First-principles data

DFT-r2SCAN run on LaB₂O₄Cl (001) in P1̄, No. 2, top layer Cl, then La finished: mean in-plane tensile surface stress = 0.2 N/m
r2SCAN+rVV10 run on SiP₂S₆ in R3, No. 146 finished: vertical distance between the top and bottom atoms of a layer = 3.09 angstrom, single-layer strain on separation from the parent crystal = 0.2 %, bulk layer spacing d = 6.32 angstrom, closest interlayer contact distance = 3.71 angstrom
r2SCAN with HSE06 band edges run on olivine-type Mg₂SiS₄, Li substituting for Mg (Li(Mg)), Wyck. 4c, x/a = 0.23, y/b = 0.25, z/c = 0.49 finished: PL FWHM (300 K, electron capture, initial charge 0) = 0.42 eV
DFT-HSE06 run on C in Fd-3m, Ge on C's site next to P on C's site finished: E_bind for p-type limit, EF = Ev (positive if bound) = -1.94 eV, E_bind for EF = Ev + Eg/2 (positive if bound) = -1.94 eV, E_bind for n-type limit, EF = Ec (positive if bound) = -1.62 eV, E_bind for neutral defects (positive if bound) = -1.62 eV